DFT results

Cu₂CdSnSe₂Te₂ (Fmm2, #42), As dopant on a Te site, substituted fraction x = 1/8 by DFT-r2SCAN => lattice constant a 8.460 Å, cell parameter along the b axis 8.563 Å, c-axis length 11.89 Å, average of the 4 shortest interatomic distances from the doping site 2.467 Å, relative change in mean atomic volume -1.523 %
CsRbHgF₆ (P3m1, #156), neutral Li at an interstitial site, 27-atom supercell by N12 => D(E) averaged from about 0.4 eV below to about 0.4 eV above E_F 0.586 states/eV per atom